{"formula": "amorphous Fe0.59B0.27Si0.14", "xc": "r²SCAN", "remark": "a learned potential made the glass", "mass per unit volume [g/cm3]": 6.639, "average CN": 11.6, "bond length (mean) [Å]": 2.415, "E_form [eV per atom]": -0.0474}
{"formula": "amorphous silicon zirconium aluminum oxynitride (Zr/(Si+Zr+Al) = 0.24, Al/(Si+Zr+Al) = 0.2, N/(N+O) = 0.1)", "xc": "r2SCAN+rVV10", "remark": "a learned potential made the glass", "mass per unit volume [g/cm3]": 3.216, "Young's modulus [GPa]": 98.7, "average cation CN": 4.54, "bond length (mean) [Å]": 1.826, "E_form [eV per atom]": -2.93}
{"formula": "amorphous Hf59Si30Zr11 oxide", "xc": "r2SCAN+rVV10", "remark": "a learned potential made the glass", "mass per unit volume [g/cm3]": 6.790, "Young's modulus [GPa]": 119, "average cation CN": 5.66, "bond length (mean) [Å]": 2.011, "E_form [eV per atom]": -3.47}
{"formula": "amorphous Si38Ge31Se31", "xc": "r2SCAN+rVV10", "remark": "a learned potential made the glass", "mass per unit volume [g/cm3]": 3.966, "Young's modulus [GPa]": 59.9, "average CN": 3.38, "bond length (mean) [Å]": 2.396, "E_form [eV per atom]": -0.0375}